First-principles data

[PBEsol] KLaNbRuO6 [F-43m], +3% uniaxial strain along [111]: lattice constant a = 7.921 Å, density = 6.261 g/cm³, mean distance to the nearest neighbour = 2.113 Å, shortest distance from Nb to its first shell of neighbours = 1.962 Å, longest distance from Nb to its first shell of neighbours = 1.986 Å, mean transverse strain = -0.852 %
[PBEsol] ScHg2SbO6 [Fm-3m]: volume = 12.7 Å³/atom
[GFN1-xTB (tight binding)] Ga2Al2As3Bi [Pm], under biaxial strain of +3% in the (001) plane, other dimensions fixed: energy relative to the unstrained cell = 15.45 meV/atom, mean in-plane stress, positive in tension = 2.929 GPa
[PBE] CrFeNi2P2 [P-62m]: lattice constant a = 5.824 Å, lattice constant c = 6.917 Å, density = 7.041 g/cm³, mean distance to the nearest neighbour = 2.256 Å
[PBE] CuAlMo2O8 [P2]: hole mass (harmonic mean over directions) = 1.616 m_e
[r2SCAN+rVV10] TaOs2Al [Fm-3m]: volume = 14.8 Å³/atom
[PBEsol] Li2H6SeSO10 [P1], -0.8% equibiaxial strain in (010): longest distance from Se to its first shell of neighbours = 1.730 Å, strain normal to the (010) plane = 0.320 %
[PET-OMat-S (machine-learned potential)] SnIn2Se4 [I-4m2]: formation energy = -0.39 eV/atom
[PBE] SnMgSeTe [P3m1], using the PbMgSeTe cell parameters (remark: without LO-TO splitting): highest zone-center phonon frequency = 244 cm-1
[PBEsol] wurtzite GaN [P63mc], +1% biaxial strain in the (0001) plane: strain normal to the (0001) plane = -0.480 %
[HSE06@PBE] In2Ga2SSe3, sheet, +0.75% biaxial strain in its plane: calculated band gap = 2.43 eV
[LAK] PbSnTe2 [Pmm2] (remark: doubtful: it relaxed to a cell whose proportions differ from the given one's by over 8%): volume = 38.3 Å³/atom